Simulation summary

Formula, Space group, System, Method, Remark, Result
ZrW2AlC2, P63/mmc, -, r2SCAN meta-GGA, "doubtful: the average over energy may be far from the value at the Fermi level itself, and can even change the other way", D(E) averaged from about 0.4 eV below to about 0.4 eV above EF 0.437 states/eV per atom
trigonal PbHg2SeTe2, No. 156, keeping the PbCd2SeTe2 lattice, DFT (PBEsol), doubtful: the gap is so narrow that the bands may be crossed or inverted, computed lowest direct bandgap 0.215 eV